[r²SCAN on HSE06 geometries] monoclinic zirconia (space group P21/c), (Cl_{O} + N_{O}) complex, charge +3, spin 1/2, on the O site with 3 Zr at a mean 2.09 Å and the O site with 3 Zr at a mean 2.09 Å, about C1 symmetry, nucleus: Zr with 6 O at 2.07 to 2.34 Å and 1 N at 2.26 Å, 2.26 Å from the atom with the most spin (remark: the isotropic part lacks core polarization; in a test radical the isotropic part was over 25% off the all-electron value): Zr-91 spin-dipolar hyperfine constant A_dip (A∥ = A_iso + 2A_dip) = -0.80 MHz
[HSE06] ordered Hf0.5Zr0.5O2 (space group Pc), (Sc_{Hf} + Vac_{O}) complex, polar orthorhombic phase, Hf and Zr in alternate (001) planes, charge +2, spin 1/2, on the O site with 2 Hf and 1 Zr at a mean 2.11 Å, about C1 symmetry, nucleus: Zr with 7 O at 2.09 to 2.22 Å, 2.17 Å from the atom with the most spin (remark: the isotropic part lacks core polarization): Zr-91 spin-dipolar hyperfine constant A_dip (A∥ = A_iso + 2A_dip) = 0.56 MHz